Simulation summary

formula, symmetry, system, theory, remark, result
Ta-Ir-In compound TaIr2In, #123, in the unit cell of TaCo2In, PBEsol+SOC, -, density of states within about 0.2 eV of the Fermi level 1.076 states/eV per atom
Zr-Ti-V-Cu compound Zr3Ti2VCu2, #5, in the unit cell of Zr3Ti2VPd2, PBEsol, -, density of states within about 0.2 eV of the Fermi level 1.134 states/eV per atom; spin polarisation near the Fermi level -7.01 %; largest spin moment on one atom 0.392 μB
MnFeRhGe, F-43m, -, HSE06, "doubtful: the run may have ended in a false, metastable or unconverged electronic or spin state", density of states within about 0.2 eV of the Fermi level 0.645 states/eV per atom; spin polarisation near the Fermi level -49.06 %; largest spin moment on one atom 3.753 μB
calcium nickel antimonide CaNi2Sb2, #129, -, r2SCAN+rVV10, -, density of states within about 0.2 eV of the Fermi level 0.530 states/eV per atom
V-Ta-Mn compound V6TaMn, #65, -, PBEsol, -, density of states within about 0.2 eV of the Fermi level 1.321 states/eV per atom
Ti-Pd compound Ti3Pd5, #123, under uniaxial strain of -1.2% in the [100] direction, WC, -, density of states within about 0.2 eV of the Fermi level 0.705 states/eV per atom
Co-Ru-Cu compound CoRu3Cu4, #99, -, PBEsol, -, density of states within about 0.2 eV of the Fermi level 0.786 states/eV per atom
Cr2Ir, Cmcm, +1.5% biaxial strain in the (001) plane, r2SCAN, "doubtful: the average over energy may be far from the value at the Fermi level itself, and can even change the other way", density of states within about 0.2 eV of the Fermi level 1.049 states/eV per atom
iridium ruthenium oxide IrRuO3, #221, -, PBEsol, doubtful, density of states within about 0.2 eV of the Fermi level 1.146 states/eV per atom; spin polarisation near the Fermi level -34.19 %
Mn6CoNi, P-6m2, -, v2-sregTM, doubtful, density of states within about 0.2 eV of the Fermi level 1.128 states/eV per atom; spin polarisation near the Fermi level 5.61 %; largest spin moment on one atom 0.686 μB
zinc nickel sulfide ZnNi3S4, #215, -, r2SCAN, -, density of states within about 0.2 eV of the Fermi level 0.815 states/eV per atom; shear modulus (Hill average) 26.01 GPa; Young's modulus (Hill average) 66.91 GPa; elastic constant C11 88.38 GPa; elastic constant C12 33.98 GPa; elastic constant C44 25.25 GPa
zirconium tantalum nitride Zr4TaN4, #87, "+3% biaxial strain in (001), no Poisson relaxation", BEEF-vdW, -, "density of states within about 0.2 eV of the Fermi level 0.379 states/eV per atom; energy relative to the unstrained cell 39.16 meV/atom; mean in-plane stress, positive in tension 14.88 GPa"
Ti-Bi compound Ti7Bi, #139, -1.5% isotropic strain within the (110) plane, r2SCAN, -, "density of states within about 0.2 eV of the Fermi level 1.182 states/eV per atom; energy relative to the unstrained cell 7.618 meV/atom; mean in-plane stress, positive in tension -3.877 GPa"
Bi2Te3-type In2Te3, -, +4.5% [1-100]/[11-20] shear strain, rVV10, -, density of states within about 0.2 eV of the Fermi level 0.328 states/eV per atom; energy relative to the unstrained cell 4.078 meV/atom; shear stress 0.890 GPa
titanium zinc nitride Ti2ZnN, #194, +1% isotropic strain within the (0001) plane, r2SCAN, -, "density of states within about 0.2 eV of the Fermi level 0.453 states/eV per atom; energy relative to the unstrained cell 2.504 meV/atom; mean in-plane stress, positive in tension 3.414 GPa"
AgAuCoPtSn4, #8, -, HISS, -, density of states within about 0.2 eV of the Fermi level 0.340 states/eV per atom